Simulation summary

crystal	symmetry	method	remark	result
Zn₂OS	I4̄2d	PBEsol	-	elastic constant C13 93.82 GPa; elastic constant C33 136.8 GPa; elastic constant C44 57.93 GPa; Poisson's ratio (Hill average) 0.345; longitudinal speed of sound in a polycrystal 5.615 km/s; transverse speed of sound in a polycrystal 2.731 km/s
AlCrTi₄C₂	P6̄m2	r2SCAN	-	elastic constant C13 46.30 GPa; elastic constant C33 229.1 GPa; elastic constant C44 81.85 GPa; largest spin moment on one atom 3.135 μB; Poisson's ratio (Hill average) 0.183; longitudinal speed of sound in a polycrystal 7.579 km/s
ZnMn₂O₆	P3̄1m	r2SCAN	-	elastic constant C13 113.0 GPa; elastic constant C33 194.6 GPa; elastic constant C44 45.74 GPa; largest spin moment on one atom 2.354 μB; Poisson's ratio (Hill average) 0.334; longitudinal speed of sound in a polycrystal 6.874 km/s
PdAgZn2	P4/mmm	PBEsol	-	elastic constant C13 127.8 GPa; elastic constant C33 134.4 GPa; elastic constant C44 68.59 GPa; Poisson's ratio (Hill average) 0.388; longitudinal speed of sound in a polycrystal 4.215 km/s; transverse speed of sound in a polycrystal 1.803 km/s
Pd₂ScLa	P4/mmm	PBEsol	-	elastic constant C13 81.36 GPa; elastic constant C33 147.5 GPa; elastic constant C44 19.36 GPa; Poisson's ratio (Hill average) 0.384; longitudinal speed of sound in a polycrystal 3.955 km/s; transverse speed of sound in a polycrystal 1.717 km/s
Ni₄Pd₄Pt	I4/mmm	PBEsol	-	elastic constant C13 185.5 GPa; elastic constant C33 267.2 GPa; elastic constant C44 116.1 GPa; largest spin moment on one atom 0.797 μB; Poisson's ratio (Hill average) 0.335; longitudinal speed of sound in a polycrystal 5.154 km/s
Gd7RuI12	R-3	r2SCAN	doubtful: the cell isn't fully relaxed	elastic constant C13 9.86 GPa; elastic constant C33 31.58 GPa; elastic constant C44 7.15 GPa; largest spin moment on one atom 7.317 μB; Poisson's ratio (Hill average) 0.278
V₂Sc	I4/mmm	PBEsol	-	elastic constant C13 72.24 GPa; elastic constant C33 196.6 GPa; elastic constant C44 46.85 GPa; Poisson's ratio (Hill average) 0.296; longitudinal speed of sound in a polycrystal 6.114 km/s; transverse speed of sound in a polycrystal 3.293 km/s